Simulation summary

VN (vanadium mononitride) (P-6m2), bound Cl–vacancy pair, with the vacancy on the V site,; r²SCAN+rVV10 on rescaled r²SCAN geometries (remark: not checked against measurements; the lowest interstitial has a host atom off its site, which may take a high barrier to reach; in the undisturbed crystal it would dissolve less, bind to vacancies much more strongly and perhaps move faster; the small cell strains the interstitial, raising its energy); base-10 logarithm of the number of vacancies per host atom needed to bind half of the chlorine atoms at 100 °C -52.3; base-10 logarithm of the number of vacancies per host atom needed to bind half of the chlorine atoms at 400 °C -29.3; base-10 logarithm of the number of vacancies per host atom needed to bind half of the chlorine atoms at 800 °C -18.7
reaction O2* → 2 O* on Al-terminated D023-ZrAl3(110); harmonic transition-state theory on r²SCAN+rVV10//rev-vdW-DF2 (remark: the same calculation in rev-vdW-DF2 missed its lab check on barriers; it probably has a faster way to split; no saddle, as the path falls straight to the products; a reactant or product has no intact minimum); log10(k_rev/s⁻¹) at 300 °C, per site at unit coverages -35.6
h-boron nitride, oxygen–aluminum complex (O_N–Al_B), at the measured lattice, charge 0, spin 1/2, about Cs symmetry, nucleus: O with 2 B at 1.43 Å and 1 Al at 1.88 Å, part of the defect, 3.26 Å from the atom with the most spin; HSE; ¹⁷O isotropic hyperfine coupling constant -56.4 MHz; ¹⁷O dipolar hyperfine coupling T (A∥ = a_iso + 2T) -6.84 MHz; C_Q(¹⁷O) -5.32 MHz; EFG asymmetry (V_xx − V_yy)/V_zz 0.52; spin density integrated over the atom's Voronoi cell 0.056 electrons; site-projected net spin of s character (PAW sphere) 0.006 electrons
bcc Mo Σ5 (310)[001] symmetrical tilt grain boundary with Ir impurity, one segregated atom for every 0.78 nm² of boundary; r²SCAN (remark: this method missed its lab check); segregation energy at the most stable site, relative to a substitutional site in bulk Mo (negative = favorable segregation) -0.85 eV
wurtzite zinc(II) oxide, silicon–silver complex (Si_Zn–Ag_Zn), charge +2, spin 1/2, about C1 symmetry, nucleus: Zn with 4 O at 1.96 to 2.02 Å, 2.95 Å from the atom with the most spin; PBEsol on HSE06 geometries; quadrupole coupling constant of ⁶⁷Zn 9.30 MHz; spin density integrated over the atom's Voronoi cell 0.011 electrons
freestanding (0001)-oriented film of wurtzite AlN (P63mc, 7 cation layers thick), 2×2 cell (33 Å²), OH⁻ on the +P face and H⁺ on the −P face, 3 each, 1 Y-for-Al substitution(s) in the outermost cation layer at the +P surface; LDA on r²SCAN+rVV10 geometries (remark: not checked against measurements; includes a lasting rearrangement of the host); solution energy (taking up rock-salt YN and giving off wurtzite AlN) -0.947 eV per Y
the reaction SiH2I2* → SiH2I* + I* on Si-terminated tetragonal WSi2(112) precovered with 6.4 Br per nm², 1.24 nm² cell; harmonic transition-state theory on r²SCAN+rVV10//rev-vdW-DF2 (remark: the same calculation in rev-vdW-DF2 missed its lab check on clean surfaces' barriers; the layer has a lower arrangement that the search missed; the surface itself rearranges; the layer rearranges into a higher form than its reference, and a lower one may exist); log₁₀ of the reaction probability per gas-surface collision at 300 °C, without blocking by the layer -18.6
alpha-quartz silicon dioxide, hydrogen–germanium complex (H_i–Ge_Si), lowest-energy configuration for each charge state; r²SCAN (remark: not checked against measurements); trace of the relaxation volume tensor for q = +1, E_F at the VBM 1.3 Å3; V_rel (q = +1, E_F = CBM) 16.2 Å3; ∂E^f/∂ε_biax, (001) plane, tensile ε > 0, q = +1, E_F = VBM 1 meV/%; strain derivative of the defect formation energy for uniaxial stress along [100] (tensile strain positive), charge state +1, E_F at the VBM, minimum over defect orientations -18 meV/%; maximum strain derivative of the defect formation energy over orientations, uniaxial tension along [100], charge state +1, Fermi level at the VBM 12 meV/%
rhombohedral perovskite lanthanum aluminum oxide, hydrogen–vacancy complex (H_i–V_Al), charge -2, atom: Al with 6 O at 1.81 to 1.93 Å, 3.8 Å from the defect; r²SCAN ΔSCF (remark: such values missed their lab check, which had only other elements); Al 2p XPS chemical shift relative to the defect-free host -0.51 eV; initial-state Al 2p binding-energy shift with respect to the pristine crystal -0.48 eV; screening contribution to the Al 2p binding-energy shift with respect to the pristine crystal -0.03 eV
Mg/W co-doped orthorhombic Pbcn Hf0.5Zr0.5O2 with 3.12% Mg and 3.12% W on the cation sites, fully relaxed Hf15Zr15MgWO64 supercell, one special quasi-random structure; r²SCAN+rVV10; volume per cation 36.44 Å3
TS1 for HF cleavage of the Si-N bond in Si(NHSiH3)(OH)2-NHSiH3, a Si3N4 cluster model, in the presence of HCl in water, 3 further explicit waters, etchant at 1 mol/L, its parts already together, associative path; at this point: Si-F forms and 3 H transfers; B3LYP-D4/C-PCM; distance between the central Si and the leaving N 1.847 Å; absolute value of the imaginary frequency 165 1/cm; internuclear distance of the nascent Si–F bond 2.426 Å; ∠(incoming group···central atom–leaving group) 175 °
Si3N4 layer on the (001) surface of silicon, Si atom (bonded to 1 N at 1.78 Å and 3 Si at 2.36 to 2.55 Å; 2.5 Å from the defect's centre; 1.5 Å into the Si from the interface) at a Si vacancy (charge -1; spin moment 1 μB; 3.8 Å into the Si from the interface) in a stack; r²SCAN ΔSCF on HSE06 geometries (remark: atoms' shifts narrowly missed their lab check; one small model of the interface; the mean of any spin-split line; atoms move off their sites; the frozen core made Si's shifts 12% too large in test molecules); Si 2p core-level shift relative to the mean binding energy inside defect-free Si 0.17 eV
slab model of the monoclinic HfO2 (001) surface (P21/c, free-standing, 6 cation layers), 2×1, no adsorbates, 1 Ca_Hf + 1 V_O / 53 Å², dopants in the outermost cation layer; one-shot HSE06 on r²SCAN+rVV10 orbitals and geometries (remark: not checked against measurements; the k-mesh can miss a band edge); IP (surface near the dopants) 7.25 eV; ionization energy (IE) on the side opposite the dopants 8.16 eV; E_EA at the dopant-side face 2.21 eV; electron affinity (E_vac − E_C), far face 3.13 eV; calculated E_g (counting any surface states) 5.04 eV
bilayer of BiTeBr (Te-Bi-Br from the bottom) on BiTeBr (Br-Bi-Te from the bottom) sliding from AcB CbA to AcB AcB stacking, stacking notation starts at the bottom, capitals mark anions; optB86b-vdW (remark: not checked against measurements); in-plane lattice parameter a constrained to the monolayer value 4.265 Å
ZnO, layered hexagonal, buckling suppressed by constraint, cation-site dopants Na (8.33%) and Ga (8.33%), fully relaxed Zn40Na4Ga4O48 supercell, one special quasi-random structure; r²SCAN+rVV10; volume per cation 22.60 Å3; axial ratio 1.279
SiH(CH3)3 adsorbed on Ru(0001) precovered with 3.1 Me-amd per nm², 1.59 nm² cell, Me-amd: N,N'-dimethylacetamidinate; r²SCAN+rVV10//rev-vdW-DF2 (remark: the same calculation in rev-vdW-DF2 missed its lab check on clean surfaces); energy of adsorption (negative = exothermic) -0.42 eV
hydroxylated α-Al2O3(0001) surface with 15.3 bridging OH groups per nm², band of the antisymmetric Mo-F stretch of F bonded to Mo (mixed with the Mo-O stretch of OH bonded to Mo; the higher in wavenumber of 2 such; one mode per cell) at the reacting site after the step O-MoF5* + H2O → O-MoF4(OH)* + HF (earlier: MoF6 binds at O-H and loses F as HF), A_cell = 1.4 nm²; r²SCAN+rVV10 (remark: such values missed their lab check in r2SCAN+rVV10; the product may have lower forms; less sure, as it couples to atoms that were held); band position (harmonic approximation) 670 1/cm; harmonic wavenumber ν̃ of the deuterated analogue (D instead of H) 660 1/cm
4H-carborundum, magnesium–boron complex (Mg_Si–B_Si), 4H polytype, charge +1, spin 1, on the quasi-cubic site of Si and the quasi-cubic site of Si, about C1 symmetry, nucleus: Mg with 4 C at 2.15 to 2.29 Å, part of the defect, 2.15 Å from the atom with the most spin; HSE (remark: the isotropic part lacks core polarization); ²⁵Mg A-tensor eigenvalue closest to zero 13.9 MHz; ²⁵Mg HFC principal component A_ii (middle in magnitude) 14.5 MHz; largest-magnitude principal value of the ²⁵Mg hyperfine tensor 18.3 MHz
Re_1 on Rh(100); transition-state theory on RPBE with r²SCAN+rVV10's prefactor (remark: the same calculation in r2SCAN+rVV10 missed its lab check on barriers; the adatom is metastable, as it's lower once it enters or rearranges the surface; the prefactor is assumed, and may be tenfold off); single-path rate of place exchange between adatom and surface atom at 25 °C 36000 s⁻¹; single-path rate of place exchange between adatom and surface atom at 100 °C 1.4e+06 s⁻¹; single-path rate of place exchange between adatom and surface atom at 250 °C 9.1e+07 s⁻¹; single-path rate of place exchange between adatom and surface atom at 400 °C 9.3e+08 s⁻¹
amorphous ternary oxide containing gallium and zinc in a mole ratio of 5 to 1, O atom (bonded to 2 Ga and 1 Zn; 3.38 Å from the defect) at interstitial H (charge +1; as a hydroxyl; nearest metals Ga at 2.3 Å, Ga at 2.4 Å, Ga at 2.7 Å, Ga at 2.9 Å and Ga at 3.0 Å); HSE06 on r²SCAN geometries (remark: such values missed their lab check; a learned potential made the glass; the sign means little, as η is near 1); electric quadrupole coupling constant C_Q of the O-17 nucleus -4.91 MHz
a-TiO2, one triplet O2 molecule; rev-vdW-DF2 on r²SCAN+rVV10 geometries (remark: not checked against measurements; a learned potential made the glass; the search can miss sites where the gas takes an electron or reacts); solution energy E_sol at the lowest-energy site (gas-phase reference, negative = bound, median over 5 simulation cells) 0.94 eV
HfZrO4 (hafnium zirconate) (Pc), yttrium–yttrium complex (Y_Zr–Y_Hf), polar orthorhombic phase, Hf and Zr in alternate (001) planes, charge -1, spin 1/2, about C1 symmetry, nucleus: Y with 8 O at 2.15 to 2.98 Å, part of the defect, 2.38 Å from the atom with the most spin; HSE (remark: this charge is never the stable one; the isotropic part lacks core polarization); smallest-magnitude principal value of the ⁸⁹Y hyperfine tensor -0.11 MHz; intermediate-magnitude principal value of the ⁸⁹Y hyperfine tensor 1.62 MHz; largest-magnitude principal value of the ⁸⁹Y hyperfine tensor 1.72 MHz
GaN, layered hexagonal, buckling suppressed by constraint, cation-site dopants Sr (4.17%) and Ti (4.17%), fully relaxed Ga44Sr2Ti2N48 supercell, one special quasi-random structure; HSE06 on r²SCAN+rVV10 geometries (remark: this method missed its lab check); calculated E_g (counting any defect levels) 2.63 eV
gaseous Sc(OAc)3, name: tris(acetato)scandium; B2GP-PLYP-D3(BJ)//ωB97X-D3(BJ) (remark: not checked against measurements; the ion is at best metastable); AEA -0.26 eV; anion VDE 1.43 eV
clean Ta(110) surface, Hf atom (in Cl3Hf; bonded to 3 Cl, and to 3 Ta of the surface) of the adsorbed product of the step HfCl4 → HfCl3* + Cl*, adsorbed at a surface density of 0.81 × 10¹⁴ per cm²; RPBE ΔSCF on r²SCAN+rVV10 geometries (remark: its lab check passed, but had no case like this; its calibration, in a metal, may not carry over; the product may have lower forms; less sure for a transition metal in a compound); Hf 4f7/2 core-level binding energy (CLBE, Fermi-level reference, aligned to one measured peak) 15.01 eV
zinc-blende gallium(III) arsenide, sulfur–oxygen complex (S_As–O_As), charge +1, spin 1/2, about Cs symmetry, nucleus: As with 4 Ga at 2.45 to 2.47 Å, 10.12 Å from the atom with the most spin; DD-PBE0 on HSE06 geometries (remark: this charge is never the stable one; the isotropic part lacks core polarization); A_iso(⁷⁵As) 7.54 MHz; ⁷⁵As anisotropic HFCC (A∥ − A_iso)/2 1.80 MHz
alpha-gallia, potassium substitutional on gallium (K_Ga); r²SCAN with HSE06 band edges + a polaron self-interaction correction; ZPL of the conduction-band-to-defect transition (initial charge state -1) 2.16 eV; lattice relaxation energy for electron capture by the -1 charge state 1.29 eV; average phonon energy ⟨ħω⟩ for electron trapping at a defect of charge -1 68 meV; Huang–Rhys factor S (lower bound, electron capture, q = -1) 19.1; classical barrier for electron capture by multiphonon emission at a center of charge -1 0.14 eV; full width at half maximum of the emission band at room temperature for electron capture at charge -1 0.75 eV
polar Pca2₁ phase of Hf0.5Zr0.5O2 with 6.25 cat.% Al and compensating vacancies on 1.56% of O sites, (001)-oriented film at +1% epitaxial strain, biaxial, one Hf15Zr15Al2O63 special quasirandom structure, uniform switching in which polar layers become spacers and vice versa; DFT-LDA (remark: the same calculation in r2SCAN+rVV10 missed its lab check; real films switch at far lower fields); E_c,int from the path's maximum slope, forward direction 24.0 MV/cm; intrinsic switching field from the maximum slope of the energy path, backward 20.3 MV/cm
Re adatom on bare MgO(100); r²SCAN+rVV10 (remark: this method missed its lab check on metal adatoms); E_ads (vs. isolated atom, negative = bound) -1.144 eV
bare Al(111) surface, ordered monolayer of the amine C6H7N (R-NH2 → RNH2*, R = phenyl), surface density 4.15 molecules per nm², 2 in each cell; optB88-vdW on rev-vdW-DF2 geometries (remark: not checked against measurements; a thicker slab binds a little more weakly; not every molecule is bonded to the surface); ΔE_rxn per molecule (vs uncoated surface + gas, negative if favourable) -1.05 eV
amorphous indium gallium zinc oxide with an atomic ratio of In:Ga:Zn = 5:1:6, O atom (bonded to 1 In and 3 Zn at 1.87 to 2.27 Å), undefected host, quenched structure no. 5; HSE06 on r²SCAN geometries (remark: such values missed their lab check; a learned potential made the glass); electric quadrupole coupling constant C_Q of the O-17 nucleus 2.63 MHz
amorphous ternary oxide containing indium and zinc in a mole ratio of 1 to 5, Zn atom (bonded to 4 O; to 5 O without the defect; 2.37 Å from the defect) at an O vacancy (charge +2; the missing O was bonded to 1 In and 3 Zn; nearest metals Zn at 2.4 Å, Zn at 2.5 Å, Zn at 2.7 Å, Zn at 3.1 Å and In at 3.1 Å); r²SCAN (remark: not checked against measurements; a learned potential made the glass; includes a lasting rearrangement of the glass; without the cell's charged background, about 0.2 eV higher per unit of positive charge; with the core hole its sign may differ); Zn 1s binding energy shift in the initial-state approximation, relative to the Zn mean in the pristine film 0.34 eV; Zn 1s BE shift (initial state only, same atom, defective minus pristine) 0.38 eV